Calculated properties

[TPSS] AlB2-type B₂Sc [P6/mmm]: density of states within about 0.4 eV of the Fermi energy = 0.293 states/eV per atom
[DFT (PBEsol)] Mo₂S₂Sb [P2₁/m]: density of states within about 0.4 eV of the Fermi energy = 0.322 states/eV per atom
[DFT (PBEsol)] Ag₂B₆Lu [Cmmm]: density of states within about 0.4 eV of the Fermi energy = 0.278 states/eV per atom
[r2SCAN meta-GGA] PdSi₄Ti₃ [Pm], bismuth at the silicon position (site 4 of 4), 6.25% Bi substitution: density of states within about 0.4 eV of the Fermi energy = 0.508 states/eV per atom
[r2SCAN meta-GGA] MoN₂Nb [Pmm2], neutral niobium-on-molybdenum antisite, 32-atom host supercell: density of states within about 0.4 eV of the Fermi energy = 0.358 states/eV per atom
[r2SCAN meta-GGA] Mo₅Nb₂Ti [Cm], tantalum at the molybdenum position (next to 8 Mo, 5 Nb and 1 Ti), 20% Ta-doped, at a (001) biaxial strain of -2.4% (ordered structure's axes): density of states within about 0.4 eV of the Fermi energy = 0.756 states/eV per atom
[r2SCAN meta-GGA] beta-MnNi: density of states within about 0.4 eV of the Fermi energy = 0.464 states/eV per atom, spin polarisation near the Fermi level = -37.23 %, highest spin moment of any atom = 3.778 Bohr magnetons
[r2SCAN+rVV10] HfNbS₄ [P3̄m1], bismuth at the sulfur position (next to 3 Nb), 25% Bi substitution: density of states within about 0.4 eV of the Fermi energy = 0.393 states/eV per atom
[DFT (PBEsol)] δ-AuSn [P63/mmc], neutral Sn-on-Au antisite, 32-atom cell: density of states within about 0.4 eV of the Fermi energy = 0.379 states/eV per atom
[DFT-LDA] SiSn₉ [Cm], neutral tin vacancy (site 7 of 9), 30-atom host supercell: density of states within about 0.4 eV of the Fermi energy = 0.305 states/eV per atom
[DFT (PBEsol)] Ag₃Zn [Pm3̄m], neutral silver vacancy, 32-atom host supercell: density of states within about 0.4 eV of the Fermi energy = 0.276 states/eV per atom
[DFT (PBE)] MnOsTi₂ [Fm3̄m] (remark: doubtful): density of states within about 0.4 eV of the Fermi energy = 0.697 states/eV per atom, spin polarisation near the Fermi level = -38.83 %
[rev-vdW-DF2] CN₂Zr₃ [Immm]: density of states within about 0.4 eV of the Fermi energy = 0.283 states/eV per atom
[DFT (PBE)] Ni₃Pd₂Pt₃Si₄ [Pm], arsenic at the silicon position (next to 2 Ni, 1 Pd and 4 Pt), 1 in every 8 substituted (remark: doubtful: the average over energy may be far from the value at the Fermi level itself, and can even change the other way): density of states within about 0.4 eV of the Fermi energy = 0.236 states/eV per atom
[DFT (PBEsol)] GeSb₂Se₂Te₂ [R3̄m], bromine at the selenium position, 1 in every 8 substituted: density of states within about 0.4 eV of the Fermi energy = 0.376 states/eV per atom
[PBE+D3(BJ)] S [P4/mmm]: density of states within about 0.4 eV of the Fermi energy = 0.498 states/eV per atom
[DFT-LDA] Pt₂Se₆Sn [P3̄m1], neutral selenium vacancy (site 1 of 3), 36-atom host supercell (remark: doubtful: the average over energy may be far from the value at the Fermi level itself, and can even change the other way): density of states within about 0.4 eV of the Fermi energy = 0.234 states/eV per atom
[r2SCAN meta-GGA] NbSSe, bromine at the selenium position in a sheet, 25% Br substitution: density of states within about 0.4 eV of the Fermi energy = 0.498 states/eV per atom
[RPBE] beta-Co, neutral single vacancy, 27-atom host supercell: density of states within about 0.4 eV of the Fermi energy = 1.117 states/eV per atom, spin polarisation near the Fermi level = -67.50 %, total spin magnetic moment of the cell = 42.47 Bohr magnetons, highest spin moment of any atom = 1.690 Bohr magnetons
[r2SCAN meta-GGA] Pt3NiAl4 [R3], neutral Ni vacancy, under -0.5% of biaxial strain in the (0001) plane ({111} on the underlying cubic axes), 32-atom cell (remark: doubtful): density of states within about 0.4 eV of the Fermi energy = 0.191 states/eV per atom
[DFT (PBEsol)] AsGa₆N₅ [P3m1] (remark: doubtful: the average over energy may be far from the value at the Fermi level itself, and can even change the other way): density of states within about 0.4 eV of the Fermi energy = 0.126 states/eV per atom
[r2SCAN meta-GGA] IrNi [P4/mmm]: density of states within about 0.4 eV of the Fermi energy = 1.203 states/eV per atom
[TPSS] Au₅Sb [R32], phosphorus at the antimony position, 1 in every 4 substituted: density of states within about 0.4 eV of the Fermi energy = 0.306 states/eV per atom
[rev-vdW-DF2] Se₄SnTi [P3̄m1], neutral tin vacancy, 24-atom host supercell: density of states within about 0.4 eV of the Fermi energy = 0.604 states/eV per atom
[DFT (PBEsol)] AuPt₇ [Fm3̄m], silver at the platinum position (next to 12 Pt), 1 in every 28 substituted: density of states within about 0.4 eV of the Fermi energy = 1.221 states/eV per atom
[DFT (PBE)] Al₄CoNiRu₂ [R3̄m], manganese at the ruthenium position, 1 in every 8 substituted: density of states within about 0.4 eV of the Fermi energy = 0.338 states/eV per atom
[DFT (PBE)] Ag₃NO₄ [P4̄3n] (remark: doubtful): density of states within about 0.4 eV of the Fermi energy = 0.065 states/eV per atom
[WC] CGe₃Si₄ [P4̄3m]: density of states within about 0.4 eV of the Fermi energy = 0.097 states/eV per atom
[LAK] Al3InN2As2 [P3m1]: density of states within about 0.4 eV of the Fermi energy = 0.068 states/eV per atom
[DFT (PBEsol)] Ni₃S₄ [I4₁/amd], copper at the nickel position (4-fold site), 1 in every 12 substituted: density of states within about 0.4 eV of the Fermi energy = 0.608 states/eV per atom
[DFT (PBEsol)] B2 OsTi [Pm3̄m]: density of states within about 0.4 eV of the Fermi energy = 0.209 states/eV per atom
[vdW-DF-C09] fluorite-type H₂Lu, neutral hydrogen vacancy, 24-atom host supercell: density of states within about 0.4 eV of the Fermi energy = 0.234 states/eV per atom